In2GaAlN4 (Cm) by DFT-PBEsol → formation energy referenced to the Cm phases of Ga3AlN4 and In3AlN4 24.94 meV per atom